1. LiBaGaP2 (space group C2/m), (100) surface, 21.6 Å film: MS1 (remark: doubtful: it includes the strain energy of another functional's geometry) surface energy σ 0.89 J m⁻²
2. Ru2NiCuAl4 (space group I4mm), (100) surface, 10.0 Å film: HSE12s (remark: doubtful: it includes the strain energy of another functional's geometry) surface energy σ 2.15 J m⁻²
3. AgScTe2 (space group P-42_1m), (001) facet, 9.1 Å thin film: HISS+SOC (remark: doubtful: it includes the strain energy of another functional's geometry) surface energy σ 0.33 J m⁻²
4. monoclinic MnGeO3, (001) facet, 10.3 Å thin film: MACE-MPA-0 (machine-learned potential) (remark: not the ground state) surface energy σ 0.92 J m⁻²
5. IrPTe (space group P2_13), (001) facet, 15.1 Å thin film: HISS (remark: doubtful: it includes the strain energy of another functional's geometry) surface energy σ 1.39 J m⁻²
6. NiCdF4 (space group Cmmm), (010) facet, 10.4 Å thin film: r²SCAN+rVV10 (remark: doubtful: it includes the strain energy of another functional's geometry) surface energy σ 0.70 J m⁻²
7. HgZn4S3Te2 (space group R3m), (11-20) surface, 8.1 Å film: HSE06 (remark: doubtful: it includes the strain energy of another functional's geometry) surface energy σ 0.18 J m⁻²
8. Mo4W2Ta2Ti (space group C2/m), (001) facet, 13.4 Å thin film: PBEsol surface energy σ 2.97 J m⁻²